Within r2SCAN+rVV10 on rescaled r2SCAN geometries, interstitial helium diffusion in TiSi [Pnma, no. 62] (remark: not checked against measurements) is found to have an Em along [010] (no ZPE) of 0.35 eV and a migration energy Em along [010] including r2SCAN ZPE of 0.36 eV.